Simulation summary

compound & space group & case & theory & ΔH_sol(O on C site) [eV] & solution energy of O on the C site at saturation [eV] & volume change per O atom substituting for C [Å^3] \\
\hline
Zr4AlC2 & No. 63 & dilute-limit O incorporation & r²SCAN & -5.92 & -0.13 & -3.2 \\
Ti7TaC8 & No. 225 & dilute-limit O incorporation & r²SCAN & -5.36 & -0.07 & -0.4 \\